Computed values

According to DFT-r2SCAN, a (100)-oriented slab of Ir8Rh (thickness ≈ 8 Å, indexed as {110} in the underlying cubic cell, Ni substituted for the outermost Ir) has a near-Fermi-level density of states (DOS, window half-width ≈ 0.2 eV) of 1.157 states/eV per atom, a near-E_F spin polarization of -6.13 % and a maximum local spin moment of 0.898 Bohr magnetons. According to DFT-r2SCAN, the tetragonal PtNi2Cu5 (100) surface (I4/mmm) (t_film = 7.2 Å) has a near-Fermi-level density of states (DOS, window half-width ≈ 0.2 eV) of 0.854 states/eV per atom. According to r2SCAN+SOC, tetragonal Y3Au2Ga (P4/mmm) has a near-Fermi-level density of states (DOS, window half-width ≈ 0.2 eV) of 0.527 states/eV per atom. At the HISS level, the (100) surface of FePd2Cu (I4/mmm) (7.8 Å film) (remark: doubtful: the cells may be in different spin or electronic states, so their differences needn't come from the stated change) shows a near-Fermi-level density of states (DOS, window half-width ≈ 0.2 eV) of 0.198 states/eV per atom, a near-E_F spin polarization of 5.70 % and a maximum local spin moment of 3.695 Bohr magnetons.